Y3Ge in P42/n was studied in r2SCAN, where its states at the Fermi level per eV per atom of its element (Y 4d) equals 0.89, its states at the Fermi level per eV per atom of its element (Ge 4s) equals 0.014 and its states at the Fermi level per eV per atom of its element (Ge 4p) equals 0.14.
Within r2SCAN, Mn2CoNi2PtAl2 in #115 is found to have a states at the Fermi level per eV per atom of its element (Mn 3d) of 0.18, a states at the Fermi level per eV per atom of its element (Co 3d) of 0.13, a states at the Fermi level per eV per atom of its element (Ni 3d) of 0.27, a states at the Fermi level per eV per atom of its element (Pt 5d) of 0.21 and a states at the Fermi level per eV per atom of its element (Al 3p) of 0.23.
Within r2SCAN, intermetallic CaHgSn in #186 is found to have a states at the Fermi level per eV per atom of its element (Ca 3d) of 0.10, a states at the Fermi level per eV per atom of its element (Hg 5d) of 0.010, a states at the Fermi level per eV per atom of its element (Sn 5s) of 0.016 and a states at the Fermi level per eV per atom of its element (Sn 5p) of 0.099.
intermetallic Mg6Rh5 in #71 was studied in r2SCAN, where its states at the Fermi level per eV per atom of its element (Rh 4d) equals 0.63.
Within r2SCAN, intermetallic BaMn2Ga9 in #191 is found to have a states at the Fermi level per eV per atom of its element (Ba 5d) of 0.19, a states at the Fermi level per eV per atom of its element (Mn 3d) of 0.96, a states at the Fermi level per eV per atom of its element (Ga 4s) of 0.046 and a states at the Fermi level per eV per atom of its element (Ga 4p) of 0.26.
Within r2SCAN, intermetallic Li4RhIn in #11 is found to have a states at the Fermi level per eV per atom of its element (Rh 4d) of 0.68, a states at the Fermi level per eV per atom of its element (In 5s) of 0.037 and a states at the Fermi level per eV per atom of its element (In 5p) of 1.07.
FeRh5 in C2/m was studied in r2SCAN, where its states at the Fermi level per eV per atom of its element (Fe 3d) equals 0.58 and its states at the Fermi level per eV per atom of its element (Rh 4d) equals 1.05.
the silver tin selenide AgSn3Se4 in #139 was studied in r2SCAN+rVV10, where its states at the Fermi level per eV per atom of its element (Ag 4d) equals 0.17, its states at the Fermi level per eV per atom of its element (Sn 5s) equals 0.20, its states at the Fermi level per eV per atom of its element (Sn 5p) equals 0.14 and its states at the Fermi level per eV per atom of its element (Se 4p) equals 0.37.
the manganese titanium sulfide MnTi3S8 in #166 was studied in r2SCAN+rVV10, where its states at the Fermi level per eV per atom of its element (Mn 3d) equals 0.031, its states at the Fermi level per eV per atom of its element (Ti 3d) equals 0.037 and its states at the Fermi level per eV per atom of its element (S 3p) equals 0.012.
Within r2SCAN+rVV10, the yttrium telluride Y5Te6 in #12 is found to have a states at the Fermi level per eV per atom of its element (Y 4d) of 0.81, a states at the Fermi level per eV per atom of its element (Te 5s) of 0.004 and a states at the Fermi level per eV per atom of its element (Te 5p) of 0.082.
Within r2SCAN, intermetallic Pd8AuAl2 in #71 is found to have a states at the Fermi level per eV per atom of its element (Pd 4d) of 0.32, a states at the Fermi level per eV per atom of its element (Au 5d) of 0.18 and a states at the Fermi level per eV per atom of its element (Al 3p) of 0.28.
Within r2SCAN, intermetallic SrCuAu11 in #12 is found to have a states at the Fermi level per eV per atom of its element (Sr 4d) of 0.26, a states at the Fermi level per eV per atom of its element (Cu 3d) of 0.11 and a states at the Fermi level per eV per atom of its element (Au 5d) of 0.070.